Calculations on trigonal Br6 Ge1 Sb1 Tl1 (space group P312, #149) with PBEsol yield a compression modulus of 16 GPa. With PBEsol, we obtain for orthorhombic C5 Mo2 W3 (space group Amm2, #38) a compression modulus of 394 GPa. Calculations on tetragonal Ti1 W4 (space group I4/m, #87) with MACE-MPA-0 (machine-learned potential) yield a compression modulus of 293 GPa. Calculations on hexagonal C2 Si1 V2 W1 (space group P63/mmc, #194) with HSE06 yield a compression modulus of 261 GPa.